DFT results

Q: What does r2SCAN meta-GGA give for an O atom (bonded to 2 Ga and 1 Zn; 2.94 Å from the defect) at interstitial H (charge -1; as a hydroxyl; nearest metals Zn at 2.4 Å, Zn at 2.4 Å, Ga at 2.5 Å, In at 2.9 Å and Ga at 2.9 Å) in amorphous InGaZnO4 of low density (5.53 g/cm³) (remark: such values missed their lab check; a learned potential made the glass; metals trap two of the electrons, and in HSE06 such forms are almost never as stable as charge +1; includes a lasting rearrangement of the glass)?
A: The C_Q (e²qQ/h) of ¹⁷O is 4.24 MHz and the electric-field-gradient (EFG) asymmetry η is 0.54.

Task: estimate the r2SCAN meta-GGA result for an O atom (bonded to 1 In, 2 Ga and 1 Zn; 3.89 Å from the defect) at interstitial H (charge -1; as a hydroxyl; nearest metals Ga at 2.3 Å, In at 2.4 Å, Ga at 2.6 Å, Zn at 2.6 Å and In at 2.6 Å) in amorphous multicomponent oxide with In, Ga and Zn cations in a mole ratio of 1:2:1 (remark: not checked against measurements; a learned potential made the glass; metals trap two of the electrons, and in HSE06 such forms are almost never as stable as charge +1; includes a lasting rearrangement of the glass; without the cell's charged background, about 0.2 eV higher per unit of positive charge; with the core hole its sign may differ).
Answer: O 1s XPS binding energy shift (initial-state approximation) referenced to the mean of all O sites in the defect-free film 0.11 eV and change in the atom's initial-state O 1s binding energy on introducing the defect -0.04 eV

Task: estimate the rev-vdW-DF2 result for the reaction Mo((CH3)3CN)2(HN(CH3)2)(N(CH3)2)(NH)* → Mo((CH3)3CN)2(N(CH3)2)(NH)* + HN(CH3)2* on Mo/N-terminated β-Mo2N(001) (remark: this method missed its lab check).
Answer: E_a from the adsorbed reactant 0.10 eV

Q: What does r2SCAN ΔSCF give for an O atom (neighbours Zn at 2.00 Å (which has 4 O), In at 2.15 Å (5 O), In at 2.19 Å (5 O), In at 2.20 Å (6 O)) in amorphous multicomponent oxide with In, Ga and Zn cations in a mole ratio of 3:1:2 (defect-free, melt-quenched sample 2) (remark: not checked against measurements; a learned potential made the glass)?
A: The O 1s core-level shift (CLS) from the mean O binding energy in the pristine film is 0.37 eV.

Task: estimate the HSE06 hybrid DFT result for defect complex of an oxygen vacancy and an added nitrogen atom near the a-Al2O3/a-InGa3Zn2O8 heterointerface (a-Al2O3 side of interface 1, d = 1.2 Å) (remark: one site in one model; this method missed its lab check).
Answer: isotropic N-14 hyperfine coupling constant of the atom with the largest spin density, charge state +3 31.0 MHz

Q: What does LAK + Boltzmann transport with a constant mean free path give for Ni3Ti-type ZrPd3 (r²SCAN geometry) (remark: the same calculation in r2SCAN missed its lab check)?
A: The apparent carrier concentration from the magnitude of the mean Hall coefficient at 295 K is 1.27 ×10²² cm⁻³ and the μ_H(295 K) per nm of mean free path is 1.53 cm²/Vs.

Task: estimate the LAK on r2SCAN geometries result for an H atom (neighbours Zn at 1.78 Å (which has 3 O), In at 1.90 Å (4 O); nearest O at 2.74 and 2.75 Å) at an O vacancy holding one H (charge +1; as H on metal; the missing O was bonded to 1 In and 3 Zn; nearest metals In at 1.9 Å, Zn at 2.0 Å, Zn at 2.0 Å, Zn at 2.3 Å and Zn at 3.4 Å) in amorphous In-Zn mixed oxide with a molar In-to-Zn ratio of 1:3 (remark: such values missed their lab check, which had only other elements; a learned potential made the glass; includes a lasting rearrangement of the glass).
Answer: quadrupolar coupling C_Q(²H) 0.059 MHz and electric-field-gradient (EFG) asymmetry η 0.21

Q: What does RPBE//rev-vdW-DF2 give for SiH2N(CH3)2(ads) on W(110) (remark: the same calculation in rev-vdW-DF2 missed its lab check)?
A: The ΔE_form (ref. CH4(g), NH3(g), SiH4(g), H2(g)) is 0.43 eV.

Task: estimate the B3LYP-D4/C-PCM result for the cleavage of the Si–N bond by HF in water for the Si(CH3)(NH2)2-NHSiH3 cluster model of SiCN (plus 3 explicit H2O, etchant conc. 1 M, proceeding associatively) (remark: this method missed its lab check; probably overstates the barrier, as another protonated group would leave first; ωB97M-V's Si-N barriers are far below those from measured etch rates).
Answer: ΔG at 25 °C from the lower to the upper of the two points defining the ωB97M-V barrier 49.7 kJ mol⁻¹

Task: estimate the HSE06 on r2SCAN+rVV10 geometries result for a free-standing (0001) film of 2 cation layers cut from hexagonal (P-3m1) La2O3 (Miller indices referred to a 3.9 × 3.9 × 6.1 Å cell, clean surface) (remark: not checked against measurements).
Answer: surface energy γ (mean of both faces) 0.72 J m-2, energy relative to the bulk hexagonal (P-3m1) phase 604.8 meV per cation and size of the vacuum-level shift from one face to the other 0.00 eV

Task: estimate the r2SCAN+rVV10 result for the reaction Mo(CO)4* → Mo(CO)4(g) at the added Mo atom (originally bonded to 4 Mo) on Mo(110) (one adatom) (surface unit cell of 1.75 nm²) (remark: not checked against measurements; a state may be metastable).
Answer: E_des of the etch product 6.62 eV

Q: What does a collision-limit estimate on r2SCAN-D4//PBE0-D3(BJ) give for the gas-phase reaction MgCpCl → MgCp + Cl (remark: not checked against measurements)?
A: The log10 of the upper-bound first-order rate constant (s⁻¹) in the high-pressure limit at 200 °C is -35.3, the log10 of the upper-bound first-order rate constant (s⁻¹) in the high-pressure limit at 300 °C is -26.2 and the log10 of the upper-bound first-order rate constant (s⁻¹) in the high-pressure limit at 400 °C is -19.8.

Task: estimate the PBE0-D3(BJ)//ωB97X-D3(BJ) result for the gas-phase dissociation HfCl3(NHtBu) → HfCl3 + NHtBu (remark: not checked against measurements).
Answer: D_0 4.44 eV

Task: estimate the r2SCAN on r2SCAN+rVV10 geometries result for a Si atom (bonded to 2 F, and to O and Ir of the surface) of intact adsorbed SiF2 on (2×2) phase of fcc-site O on Ir(111) at 1/4 ML coverage (at a coverage of 0.98/nm²) (remark: a bond of the surface opens).
Answer: ground-state Bader charge of Si 2.91 e, Q_Bader of Si (final state, incl. core-hole charge) 2.51 e and number of electrons gained by the adsorbate on core-hole formation from Bader analysis, which overestimates the charge transfer 1.23

Q: What does rev-vdW-DF2 on r2SCAN+rVV10 geometries give for the reaction B-N + H2O → B-OH + H-N of one molecule with one B-N bond in a-SiBCN containing 8 at.% H (Si28B24N54C8H10 cell) (one scissile bond of 1.46 Å, chosen for a low-energy TS, B under attack linked to 2 N and 1 C, leaving-group N linked to 1 B and 2 Si at 109° and 114° to the scissile bond) (remark: not checked against measurements; the glass is a bond-switching model; this glass's gap and easiest reactions may be those of defects)?
A: The E(pre-reaction complex) − E(empty glass) − E(free molecule) is -0.71 eV.

Task: estimate the r2SCAN+rVV10 result for a vacuum-separated HfO2 (101) slab containing 5 cation planes and constructed from the tetragonal structure (space group P42/nmc) (planes indexed in a 3.6 × 3.6 × 5.2 Å lattice, strained by +3% along both in-plane axes, bare surfaces, constrained to retain its symmetry) (remark: not checked against measurements; keeps its phase only while its symmetry is held).
Answer: mean metal–ligand bond distance ⟨d⟩ in metal layer 1 numbered from the surface and averaged over the two faces 2.133 Å, mean metal–ligand bond distance ⟨d⟩ in metal layer 2 numbered from the surface and averaged over the two faces 2.136 Å and mean metal–ligand bond distance ⟨d⟩ in metal layer 3 numbered from the surface and averaged over the two faces 2.140 Å